DFT results

| formula | system | theory | remark | result |
|---|---|---|---|---|
| Al interstitial in a-HfAl2O5 | charge +3, Fermi level at mid-gap, mean over cells' lowest sites | PBEsol on r2SCAN geometries | not checked against measurements; a learned potential made the glass; the glass settled further in some cells | solution energy relative to bulk Al -3.05 eV; solution energy relative to an isolated Al atom -6.86 eV |
| reaction Al(CH3)3* → Al(CH3)2* + CH3* on Al/Co-terminated CoAl(110) precovered with 6.6 CH3 per nm² | 0.91 nm² cell | harmonic transition-state theory on RPBE//rev-vdW-DF2 | the layer rearranges into a higher form than its reference, and a lower one may exist; an adsorbed state may be short-lived; only an estimate, as no saddle converged; DFT didn't follow the whole path | log₁₀(k_−1/s⁻¹), reverse step, per site with θ = 1 for each reacting adsorbate, T = 300 °C -5.3 |
| the aqueous cleavage of the Si-H bond of SiH(GeH3)2-H (a cluster model of SiGe) by acid hydrolysis with H3O⁺ | 3 further explicit waters, etchant at 1 mol/L, direct path with no adduct | r2SCAN-D4/SMD//B3LYP-D4 | this method missed its lab check; probably too high, as the hydronium must stay beside the bond | Gibbs energy change ΔG for forming the prereaction complex from the separated reactants at 25 °C 34.5 kJ mol⁻¹; free energy barrier measured from the isolated reactants at 25 °C for forming Si–O and breaking Si–H with 3 H transfers 124.5 kJ mol⁻¹; ΔG_PC relative to isolated reactants (T = 25 °C) -10.2 kJ mol⁻¹ |
| ZrO2 in the tetragonal P42/nmc phase with 12.5% lanthanum and 6.25% tungsten substitution on the cation sublattice | stress-free, one quasi-random Zr26La4W2O64 cell | r2SCAN+rVV10 | the tetragonal cell is distorted, and is tetragonal only on average; the cell is held, and may deform if free | effective polar phonon frequency ω_eff 199 1/cm |